DFT results

compound, space group, theory, V/N [Å³ per atom]
Pb2ZnWO6, I4mm, r2SCAN+rVV10, 13.2
L21 ScPd2In, -, r²SCAN, 17.4